Simulation summary

When radium oxide [F4̄3m] is calculated with r2SCAN, the cell volume per atom is 29 Å3/atom.
When GaMnNi2 (Fm-3m) is measured, the saturation moment per atom is 1 μB (bulk samples). We ran PBEsol+SOC on GaMnNi₂ [P4/mmm] and found that its net magnetization is 1.1 μ_B/atom.
When Cu4CdSi2S7 [C2] is calculated with GW (G0W0@r2SCAN), the theoretical band gap is 1.9 eV.
When aluminum telluride [I4₁md] is calculated with HSE06, the bulk modulus B is 20 GPa.
When AlFe₂GaIr₂Ti₂ [P4̄m2] is calculated with r2SCAN, the theoretical band gap is 0.4 eV.
We ran DD-r2SCANH on MgCdSe2 [P-4m2] (on the lattice of MgCdS2) and found that its theoretical band gap is 3.3 eV.
We ran PBEsol on C₅Si₃TiV [P3m1] and found that its cell volume per atom is 11 Å3/atom.
When LaRu₂Si₂Sr [P4mm] is calculated with PET-OMAD-S (machine-learned potential) (remark: without LO-TO splitting), the ω_max(Γ) is 353 cm⁻¹.
When AlB2-type zirconium diboride [P6/mmm] (-2% axial strain in the [11̄00] direction) is calculated with SOGGA, the DOS within ~0.2 eV of E_F is 0.102 states/eV per atom, the E(ε) − E(0) is 7.335 meV per atom and the uniaxial tensile stress (negative in compression) is -11.78 GPa.
We ran HSE06 on tungsten tetrafluoride [I4/mmm] and found that its DOS within ~0.2 eV of E_F is 0.321 states/eV per atom.
When RbTlCu2H4 [F-43m] (on the lattice of RbKCu2H4) is calculated with LDA, the theoretical band gap is 1.4 eV.
When FeInPt₆ [P4/mmm] is calculated with LDA, the formation energy per atom is -0.3 eV per atom.
When Mo₃Ni₂Ru₃ [P4mm] is calculated with PBEsol, the bulk modulus B is 279 GPa.
When IrRe₃ [Pm3̄m] ((001) in-plane biaxial strain of +2%, no out-of-plane cell relaxation) is calculated with LDA+SOC, the theoretical band gap is 0.0 eV.
When In₂Ir₂NiSiTi₃ [Amm2] is calculated with SevenNet-l3i5 (machine-learned potential), the softest optical mode frequency at q = 0 (negative if unstable) is 66.43 cm⁻¹.
Experimentally, unstrained ZnSe (zincblende, F-43m) has an electron mass of 0.14 m_e. When zinc selenide [P4₂/mnm] ((100) in-plane biaxial strain of +1.5%, no out-of-plane cell relaxation) is calculated with PBEsol, the electron effective mass is 0.10 m0.